Computed values

Compound	Space group	System	experiment	Theory	Remark	Result
orthorhombic SnPtGe	Cmce	-	-	DFT (r2SCAN)	-	shear modulus of elasticity 42 GPa; modulus of elasticity 113 GPa
CsSe4S5	P-1	-	-	r2SCAN+rVV10	-	⟨γ⟩_Wulff 0.21 J m⁻²; percentage of total facet area from the dominant form in the equilibrium morphology 27 %; flatness of the equilibrium crystal shape 1.07; crystal elongation from the Wulff construction 1.53; degree of sphericity of the equilibrium crystal habit 0.86; formation energy at a particle size of 5 nm -0.155 eV/atom
orthorhombic MoC	Immm	-	MoC (phase not stated): density = 9159 kg/m³	DFT (r2SCAN)	-	volumetric mass density 8.56 g/cc; energy above the lowest-energy combination of other phases 137 meV/atom; cohesive energy Ec 6.64 eV/atom; N(EF) 0.30 per eV per atom
Zn19S18	P-4m2	-	-	DFT (r2SCAN)	-	volumetric mass density 4.09 g/cc; energy above the lowest-energy combination of other phases 29 meV/atom; cohesive energy Ec 3.12 eV/atom
monoclinic BeZnMgTe3	Cc	-	-	hybrid DFT (HSE06)	-	calculated Eg (direct) 3.12 eV; calculated fundamental gap including spin–orbit effects 2.77 eV
rhombohedral RhAlO3	R3c	-	-	DFT (r2SCAN)	-	shear modulus of elasticity 124 GPa; modulus of elasticity 320 GPa
orthorhombic Ru2BiCa2O7	Cmc21	-	-	r2SCAN+rVV10	the magnetic order is undecided	net spin moment 0.00 Bohr magnetons per atom
monoclinic Cs20As4PoS15F8	Cm	-	-	HSEsol	-	cell volume per atom 35.7 Å3/atom
tetragonal Be2GeSiN4	I-42m	(103) surface plane	-	DFT (r2SCAN)	-	specific surface energy 2.88 J m⁻²
pyrochlore Ti2La2O7	Fd-3m	-	Ti2La2O7 (P21): density = 5.6 g/cm³	DFT (r2SCAN)	-	volumetric mass density 5.69 g/cc; energy above the lowest-energy combination of other phases 62 meV/atom; cohesive energy Ec 6.95 eV/atom
cubic Zr6HfSe8	Fm-3m	-	-	DFT (r2SCAN)	-	net spin moment 0.00 Bohr magnetons per atom
rhombohedral V2Ta3AgO13	R-3c	-	-	r2SCAN+rVV10	-	volumetric mass density 6.96 g/cc; energy above the lowest-energy combination of other phases 47 meV/atom; cohesive energy Ec 6.60 eV/atom